DFT results

WCoSi (space group Amm2), -1.6% uniaxial strain along [010] | GGA-PBE | longest Co bond length in the first coordination shell 2.756 Å | average transverse strain 0.381 %
NaCl (sodium chloride) | GW (G₀W₀@PBEsol) | calculated energy gap 8.0 eV; vs measured: band gap 8.5 eV (rock-salt, approximate)